{"formula": "atomic F on the Al-terminated γ-TiAl(110) surface", "case": "indices of the four-atom cell, the most weakly bound atom of an adsorbed layer of 10.2 F atoms/nm² (7 per cell), with the others left on the surface, most stable site", "xc": "rev-vdW-DF2", "F vibrational frequency (lowest of three modes, frozen lattice) [cm-1]": 128, "F local vibrational mode (LVM) frequency, middle of three, host frozen [cm-1]": 252, "ν_max(F) (highest of 3 modes, fixed host) [cm-1]": 405}
{"formula": "interstitial F in the subsurface of Si-terminated IrSi(011)", "case": "cell axes with b < a < c, 1.3 F/nm², most stable site within the top 2.15 Å", "xc": "rev-vdW-DF2", "remark": "a host atom moved far off its site", "F vibrational frequency (lowest of three modes, frozen lattice) [cm-1]": 156, "F local vibrational mode (LVM) frequency, middle of three, host frozen [cm-1]": 233, "ν_max(F) (highest of 3 modes, fixed host) [cm-1]": 475}
{"formula": "subsurface interstitial F under the Nb(110) surface", "case": "1.6 F atoms/nm², most stable site 2.15 to 4.3 Å deep", "xc": "rev-vdW-DF2", "F vibrational frequency (lowest of three modes, frozen lattice) [cm-1]": 203, "F local vibrational mode (LVM) frequency, middle of three, host frozen [cm-1]": 218, "ν_max(F) (highest of 3 modes, fixed host) [cm-1]": 536}
{"formula": "interstitial F in the subsurface of Si-terminated ZrSi₂(021)", "case": "cell axes with c < a < b, F density 1.6 nm⁻², best site 2.58 to 5.16 Å into the slab", "xc": "rev-vdW-DF2", "F vibrational frequency (lowest of three modes, frozen lattice) [cm-1]": 195, "F local vibrational mode (LVM) frequency, middle of three, host frozen [cm-1]": 280, "ν_max(F) (highest of 3 modes, fixed host) [cm-1]": 489}